A surface Mo atom (bonded to 10 Mo, and to Ga and Cl of the adsorbate; 0.1 Å above the adsorbate-free surface's top heavy atom) beside reacted GaCl3 (split into Ga (on Mo) and 3 × Cl (on Mo)) on clean (110) surface of molybdenum (coverage 0.89 per nm²) was studied in r2SCAN+rVV10 (remark: other products may be lower), where its shortest bond length Mo-Mo equals 2.65 Å, its longest bond length Mo-Mo equals 3.26 Å, its bond length Mo-Ga (to the adsorbate) equals 2.59 Å and its bond length Mo-Cl (to the adsorbate) equals 2.62 Å.